Computed values

Formula	Case	Functional	Remark	Fermi-referenced C 1s XPS binding energy calibrated to a single measured peak [eV]
Mo(110) slab with a p(2×1) array of O adatoms in threefold-coordinated hollows (½ monolayer)	C atom (bonded to H and 2 C, and to Mo of the surface) of intact adsorbed (benzene)(1,3-cyclohexadiene)ruthenium, θ = 0.89 nm⁻²	RPBE ΔSCF on r²SCAN+rVV10 geometries	its lab check passed, but had no case like this; partly dissociated, with a bond stretched by over 18%; at best metastable, as a reacted form is lower	283.95
bare RuAl(110)	C atom (bonded to 2 F, and to 2 Ru of the surface) of intact adsorbed CF2, coverage 1.00 per nm²	PBEsol ΔSCF on r²SCAN+rVV10 geometries	its lab check passed, but had no case like this; at best metastable, as a reacted form is lower	286.91
bare Ru(0001)	C atom (bonded to 3 H and Hf; one of 2 alike) of intact adsorbed HfCp2Me2, coverage 0.99 per nm²	RPBE ΔSCF on r²SCAN+rVV10 geometries	its lab check passed, but had no case like this; at best metastable, as a reacted form is lower; the hole is probably overscreened in this small cell; a charge-transfer final state, so the main line may lie higher	283.66
clean W(110) surface	C atom (in C4H12N2Sn; bonded to 3 H and N; one of 4 alike) of reacted Sn(NMe2)4 (split into C4H12N2Sn (on W) and 2 × C2H6N (on W)), θ = 0.88 nm⁻²	PBEsol ΔSCF on r²SCAN+rVV10 geometries	its lab check passed, but had no case like this; other products may be lower; the hole is probably overscreened in this small cell; a charge-transfer final state, so the main line may lie higher	286.08